Computed values

PBEsol on HSE06 geometries predicts that Au at the Si position in β-silicon nitride (charge +1, spin 1, about C1 symmetry, nucleus: Si with 4 N at 1.70 to 1.77 Å, 1.77 Å from the atom with the most spin) (remark: the isotropic part lacks core polarization) has an isotropic HFCC of ²⁹Si of 4.96 MHz and an anisotropic HF interaction constant b for ²⁹Si (defined by A∥ = a + 2b) of -0.31 MHz.

DD-PBE0 on HSE06 geometries predicts that Zr at the Si position next to an O-site vacancy in alpha-quartz silica [P3221] (charge +1, spin 1/2, about C1 symmetry, nucleus: Si with 3 O at 1.58 to 1.59 Å, with the most spin) (remark: this charge is never the stable one; the isotropic part lacks core polarization) has an isotropic HFCC of ²⁹Si of -376 MHz and an anisotropic HF interaction constant b for ²⁹Si (defined by A∥ = a + 2b) of -33.1 MHz.

hybrid DFT (HSE06) predicts that the vanadium interstitial in c-silicon (charge +1, spin 2, about D2d symmetry, nucleus: Si with 4 Si at 2.35 to 2.41 Å and 1 V at 2.74 Å, 2.74 Å from the atom with the most spin, mean of 4 alike) (remark: the ground state is unsure; the isotropic part lacks core polarization) has an isotropic HFCC of ²⁹Si of 5.45 MHz and an anisotropic HF interaction constant b for ²⁹Si (defined by A∥ = a + 2b) of -2.18 MHz.

r2SCAN on HSE06 geometries predicts that B at the C position next to B at the Si position in 4H-silicon carbide [P63mc] (4H polytype, charge -1, spin 1/2, on the hexagonal site of Si and the quasi-cubic site of C, about Cs symmetry, nucleus: Si with 4 C at 1.89 to 1.92 Å, 3.05 Å from the atom with the most spin) (remark: the isotropic part lacks core polarization) has an isotropic HFCC of ²⁹Si of -12.1 MHz and an anisotropic HF interaction constant b for ²⁹Si (defined by A∥ = a + 2b) of -2.30 MHz.

DD-PBE0 on HSE06 geometries gives C at the N position next to an O-site vacancy in sinoite (disilicon dinitride oxide) (charge +2, spin 1/2, about C1 symmetry, nucleus: Si with 1 O at 1.61 Å, 2 N at 1.70 to 1.75 Å and 1 C at 1.80 Å, 1.8 Å from the atom with the most spin) (remark: the isotropic part lacks core polarization) an isotropic HFCC of ²⁹Si of 36.3 MHz and an anisotropic HF interaction constant b for ²⁹Si (defined by A∥ = a + 2b) of -1.39 MHz.